First-principles data

* CH₃CHCH₂/RhAl(110) adsorption system (Al/Rh-terminated, 5.9 Al(CH₃)/nm² preadsorbed), 1.01 nm² surface supercell: rev-vdW-DF2 maximum C–H bond distance in the adsorbate 1.10 Å, longest C–C bond in the adsorbed species 1.50 Å